According to GGA-PBEsol, the (001) surface of Hf2TaNbGe2 (Immm) (7.3 Å film) has a workfunction of 3.37 eV.
According to GGA-PBEsol, La2PtPd2(001) (Immm) (d_slab = 4.0 Å) has an E_surf of 1.58 J m⁻².
At the MS1 level, Pb2CdSeTe2(11-20) (P3m1) (d_slab = 6.6 Å) (remark: doubtful: it includes the strain energy of another functional's geometry) shows an E_surf of 0.32 J m⁻².
According to HSE06 hybrid DFT, a neutral C interstitial defect (C_i) in Ru2CoAl3 (P4/nmm) (24-atom cell, chemical potentials of the pure elements) (remark: doubtful: it includes the strain energy of another functional's geometry) has a defect formation enthalpy ΔHf of 1.40 eV.